rev-vdW-DF2 run on AlH(EtCp) adsorbed on Al/Ir-terminated IrAl(110) finished: shortest bond from adsorbate Al to surface Ir = 2.53 Å, shortest bond from adsorbate Al to surface Al = 2.57 Å, shortest bond from adsorbate C to surface Ir = 2.21 Å, shortest bond from adsorbate C to surface Al = 2.25 Å, longest C-C bond length within the adsorbate = 1.53 Å, Al-C bond length within the adsorbate = 2.21 Å